Calculated properties

Task: estimate the r2SCAN with HSE06 band edges result for Mg on Ga's site in CaGa2O4 (P21/c) (site 4e at 0.24 0.06 0.37).
Answer: unpaired electron count at charge +2 1, unpaired electron count at charge +1 0.00, unpaired electron count at charge 0 1 and unpaired electron count at charge -1 0.00